| compound | system | theory | remark | F 1s binding energy shift relative to F bonded to Mo in gas-phase MoF6 [eV] |
|---|---|---|---|---|
| clean m-HfO2(001) | F atom (bonded to Mo, and to Hf of the surface; one of 2 alike) of intact adsorbed MoF6, adsorbate coverage of 0.95 per nm² | HSE06 ΔSCF on r2SCAN+rVV10 geometries | not checked against measurements; the surface is metastable, as it has a lower form; partly dissociated, with a bond stretched by over 18%; at best metastable, as a reacted form is lower; a bond of the surface opens | -2.23 |